Simulation summary

We ran r²SCAN+U on AlCrV2O6 in #146 and found that its bulk modulus is 233 GPa.
When Cs2PbO2 in #2 is calculated with r²SCAN+rVV10, the bulk modulus is 22 GPa.